Computed values

r2SCAN meta-GGA gives CaLaAuGe (space group F4̄3m) a shear modulus of 28.5 GPa, a Young's modulus (Y) of 74.2 GPa, a Poisson's ratio (μ) of 0.30, a D_calc of 7.33 g/cm^3, a B of 62.3 GPa and a universal anisotropy index (5G_V/GR + KV/KR − 6) of 0.20.
r2SCAN meta-GGA gives Ag2Zn3Al2 (space group C2/m) a shear modulus of 20.3 GPa, a Young's modulus (Y) of 56.7 GPa, a Poisson's ratio (μ) of 0.40, a D_calc of 7.06 g/cm^3, a B of 88.8 GPa and a universal anisotropy index (5G_V/GR + KV/KR − 6) of 6.2.
r2SCAN+rVV10 gives V3MoS8 (space group Cm) a shear modulus of 33.4 GPa, a Young's modulus (Y) of 82.7 GPa, a Poisson's ratio (μ) of 0.24, a D_calc of 3.98 g/cm^3, a B of 38.0 GPa and a universal anisotropy index (5G_V/GR + KV/KR − 6) of 5.0.
r2SCAN meta-GGA predicts that Ta2Rh2GaSb (space group I-42d) has a shear modulus of 75.8 GPa, a Young's modulus (Y) of 200 GPa, a Poisson's ratio (μ) of 0.32, a D_calc of 11.4 g/cm^3, a B of 185 GPa and a universal anisotropy index (5G_V/GR + KV/KR − 6) of 0.16.
r2SCAN meta-GGA predicts that Fe₄Rh₂Pd₃ (space group P3̄m1) has a shear modulus of 36.3 GPa, a Young's modulus (Y) of 102 GPa, a Poisson's ratio (μ) of 0.41, a D_calc of 9.97 g/cm^3, a B of 190 GPa and a universal anisotropy index (5G_V/GR + KV/KR − 6) of 30.
r2SCAN meta-GGA gives BaCr₂S₄ (space group Pmmn) a shear modulus of 30.3 GPa, a Young's modulus (Y) of 78.2 GPa, a Poisson's ratio (μ) of 0.29, a D_calc of 3.85 g/cm^3, a B of 61.9 GPa and a universal anisotropy index (5G_V/GR + KV/KR − 6) of 0.81.
r2SCAN meta-GGA gives LaNiBi (space group F4̄3m) a shear modulus of 40.2 GPa, a Young's modulus (Y) of 103 GPa, a Poisson's ratio (μ) of 0.28, a D_calc of 8.96 g/cm^3, a B of 76.7 GPa and a universal anisotropy index (5G_V/GR + KV/KR − 6) of 1.3.
r2SCAN+U gives LiMnPO₄ (space group Pnma) a shear modulus of 46.2 GPa, a Young's modulus (Y) of 119 GPa, a Poisson's ratio (μ) of 0.28, a D_calc of 3.46 g/cm^3, a B of 91.3 GPa and a universal anisotropy index (5G_V/GR + KV/KR − 6) of 0.17. As measured, it has a density of 3.5 g/cm³ (lithiophilite).